Calculated properties

DFT (r2SCAN) gives amorphous indium gallium zinc oxide (In:Ga:Zn = 4:1:1 in atomic ratio) with interstitial oxygen (where, in charge state 0, a peroxide bond joins an O bound to Zn (2.01 Å) and In (2.21, 2.65 Å) with an O bound to In (2.20, 2.26 Å), E_F at the conduction band bottom, referenced to half the energy of O₂) (remark: a learned potential made the glass; not checked against measurements, and a related check on crystals missed; a single hole may be bound too weakly; one site in one model; includes a lasting rearrangement of the glass) a formation energy in charge state -1 of 0.17 eV.